Simulation summary

At the DFT-PBEsol level, the neutral Al_{Ti} defect in Ti-Ru-Ni-Al compound TiRuNiAl [#216] (32-atom cell, μi = μi(pure element)) shows a formation energy of 0.0 eV. At the DFT-HSE06 level, the neutral Vac_{Pb} defect in potassium lead fluoride (K₄PbF₆) [#167] (44-atom cell, μi = μi(pure element)) (remark: doubtful: it includes the strain energy of another functional's geometry) shows a formation energy of 3.5 eV. At the vdW-DF-cx level, the neutral Si_{Ag} defect in barium magnesium silver silicide (BaMg₂AgSi) [#107] (25-atom cell, μi = μi(pure element)) (remark: doubtful: it includes the strain energy of another functional's geometry) shows a formation energy of -0.5 eV. According to r²SCAN+SOC, the neutral Zrᵢ defect in zirconium tantalum carbide (Zr₂TaC₂) [#15] (30-atom cell, μi = μi(pure element)) (remark: doubtful: it includes the strain energy of another functional's geometry) has a formation energy of 4.8 eV.